r²SCAN run on Bi₂Te (P3̄m1, #164) finished: share of sunlight that a flat surface absorbs = 6 %, plasmonic quality −ε1/ε2 at 250 nm = 1.76, reflectance at 250 nm = 61 %, transmittance of daylight through a film 10 nm thick = 33 %, contrast of the reflectance between polarisations at 250 nm = 3 points
r2SCAN+rVV10 run on NaSrSn (P6₃/mmc, #194) finished: share of sunlight that a flat surface absorbs = 56 %, plasmonic quality −ε1/ε2 at 1064 nm = 0.79, reflectance at 1064 nm = 57 %, transmittance of daylight through a film 10 nm thick = 40 %, contrast of the reflectance between polarisations at 1064 nm = 25 points
r²SCAN run on Li₂PdPt (P6̄m2, #187) finished: share of sunlight that a flat surface absorbs = 37 %, plasmonic quality −ε1/ε2 at 633 nm = 0.80, reflectance at 633 nm = 59 %, transmittance of daylight through a film 10 nm thick = 51 %
r2SCAN+rVV10 run on CuTiS2 (R3m) finished: share of sunlight that a flat surface absorbs = 61 %, plasmonic quality −ε1/ε2 at 1064 nm = 0.00, reflectance at 1064 nm = 42 %, transmittance of daylight through a film 10 nm thick = 51 %, contrast of the reflectance between polarisations at 1064 nm = 5 points, ratio of the second-greatest to the greatest of the three principal plasma energies = 1
r²SCAN run on CaPd2P2 (I4/mmm) finished: share of sunlight that a flat surface absorbs = 51 %, plasmonic quality −ε1/ε2 at 800 nm = 0.08, reflectance at 800 nm = 44 %, transmittance of daylight through a film 10 nm thick = 36 %, contrast of the reflectance between polarisations at 800 nm = 21 points
r2SCAN+rVV10 run on Ga₂TaN₂ (P6₃/mmc, #194) finished: share of sunlight that a flat surface absorbs = 35 %, plasmonic quality −ε1/ε2 at 633 nm = 0.91, reflectance at 633 nm = 68 %, transmittance of daylight through a film 10 nm thick = 44 %, contrast of the reflectance between polarisations at 633 nm = 25 points
r²SCAN run on HfZrNi (Fmmm, #69) finished: share of sunlight that a flat surface absorbs = 34 %, plasmonic quality −ε1/ε2 at 633 nm = 0.38, reflectance at 633 nm = 65 %, transmittance of daylight through a film 10 nm thick = 22 %, contrast of the reflectance between polarisations at 633 nm = 3 points, mean ε2 of the transitions between bands from 800 to 2500 nm = 64.0
r²SCAN run on BaRhInSn2 (I4mm) finished: share of sunlight that a flat surface absorbs = 41 %, plasmonic quality −ε1/ε2 at 633 nm = 0.52, reflectance at 633 nm = 57 %, transmittance of daylight through a film 10 nm thick = 42 %, contrast of the reflectance between polarisations at 633 nm = 0 points, mean ε2 of the transitions between bands from 800 to 2500 nm = 38.8
r²SCAN run on SrIn3 (P63/mmc) finished: share of sunlight that a flat surface absorbs = 29 %, plasmonic quality −ε1/ε2 at 555 nm = 1.00, reflectance at 555 nm = 72 %, transmittance of daylight through a film 10 nm thick = 25 %, contrast of the reflectance between polarisations at 555 nm = 13 points, ratio of the second-greatest to the greatest of the three principal plasma energies = 0.74
r²SCAN run on YIrP (P-6m2) finished: share of sunlight that a flat surface absorbs = 45 %, plasmonic quality −ε1/ε2 at 633 nm = 0.30, reflectance at 633 nm = 60 %, transmittance of daylight through a film 10 nm thick = 39 %, contrast of the reflectance between polarisations at 633 nm = 16 points
r²SCAN run on Li₂Mg₂In (R3m, #160) finished: share of sunlight that a flat surface absorbs = 32 %, plasmonic quality −ε1/ε2 at 250 nm = 2.91, reflectance at 250 nm = 78 %, transmittance of daylight through a film 10 nm thick = 17 %
r²SCAN run on AuSb₆ (R3̄, #148) finished: share of sunlight that a flat surface absorbs = 10 %, plasmonic quality −ε1/ε2 at 633 nm = 2.56, reflectance at 633 nm = 89 %, transmittance of daylight through a film 10 nm thick = 17 %, contrast of the reflectance between polarisations at 633 nm = 0 points, mean ε2 of the transitions between bands from 800 to 2500 nm = 61.9